Computed values

1. native oxide of Co metal (wurtzite CoO(0001) model, 5.7 bridging OH groups per nm²), reaction [C4H9O3P]* + MoO2Cl2 → Cl* + [C4H9O3P]MoO2Cl* at a full inhibitor layer of butylphosphonic acid (bound by BuPO3H2 → PC4H10O3* + H*; 2.8 per nm²), less one molecule per cell,, lateral cell area: 1.40 nm²: r2SCAN+rVV10 (remark: not checked against measurements; other bonds change too) energy of the adsorbed products relative to the separated reactants -1.84 eV
2. α-cristobalite SiO2(101) surface with 4.9 Si-H groups per nm², reaction Si-H* + Hf(NEtMe)4 → Si-Hf(NEtMe)3* + HNEtMe (Hf(NEtMe)4 = tetrakis(ethylmethylamido)hafnium), lateral cell area: 1.63 nm²: optB88-vdW//r2SCAN+rVV10 (remark: not checked against measurements) energy of the adsorbed products relative to the separated reactants -0.10 eV, ΔE_rxn (separated reactants → separated products) 0.29 eV, desorption energy of the gaseous by-product 0.40 eV
3. aminated (001) surface of monoclinic HfO2 with bridging NH2 and OH densities of 3.8 and 3.8 nm⁻², respectively, reaction Ru(EtCp)2 → Ru(EtCp)* + EtCp* (Ru(EtCp)2 = bis(ethylcyclopentadienyl)ruthenium), lateral cell area: 1.06 nm²: ωB97M-V//r2SCAN+rVV10 (remark: not checked against measurements; the slab has a lower form) ΔE_rxn (separated reactants → adsorbed products, surface annealed) 1.92 eV
4. clean TiN(100), reaction MoCl5 → MoCl4* + Cl* at a full inhibitor layer of acetone (bound by acetone → C3H5O* + ½ H2; 3.4 per nm²), less one molecule per cell,, lateral cell area: 1.78 nm²: rev-vdW-DF2//r2SCAN+rVV10 (remark: not checked against measurements) energy of the adsorbed products relative to the separated reactants -2.84 eV
5. bare TiSi2(001) in the C54 phase, reaction C4H9S* → C4H9* + S* at a full inhibitor layer of butanethiol (bound by BuSH → C4H9S* + H*; 5.1 per nm²), lateral cell area: 1.57 nm²: rev-vdW-DF2//r2SCAN+rVV10 (remark: r2SCAN+rVV10 missed its lab check on layers' densities and losses; the products may lie far above their lowest places; the slab has a lower form) reaction energy ΔE, products in the adsorbed state 0.56 eV
6. clean W(110), reaction [C4H9S]* + HfCl4 → Cl* + [C4H9S]HfCl3* at a full inhibitor layer of butanethiol (bound by BuSH → C4H9S* + ½ H2; 6.1 per nm²), less one molecule per cell,, lateral cell area: 1.48 nm²: r2SCAN+rVV10 (remark: not checked against measurements; the reference layer relaxed to a lower form) energy of the adsorbed products relative to the separated reactants -1.25 eV, ΔE_rxn (separated reactants → separated products) 1.69 eV
7. amorphous Al2O3 with 7.2 OH per nm², reaction O-H* + Ru(acac)2(CO)2 → O-Ru(acac)(CO)2* + Hacac (Ru(acac)2(CO)2 = bis(acetylacetonato)dicarbonylruthenium), 2.22 nm² cell: r2SCAN+rVV10 (remark: not checked against measurements; one patch of a glass that a learned potential made; the slab has a lower form) energy of the adsorbed products relative to the separated reactants -0.65 eV, ΔE_rxn (separated reactants → separated products) 0.96 eV, desorption energy of the gaseous by-product 1.61 eV
8. bare Ru(0001), reaction HfCl4 → HfCl3* + Cl* at a full inhibitor layer of (dimethylamino)dimethyl(3,3,3-trifluoropropyl)silane (bound by SiMe2(C2H4CF3)(NMe2) → SiC7H15NF3* + ½ H2; 1.9 per nm²), less one molecule per cell,, 1.57 nm² cell: r2SCAN+rVV10 (remark: not checked against measurements; the inhibitors move aside, over an unknown barrier) energy of the adsorbed products relative to the separated reactants -3.16 eV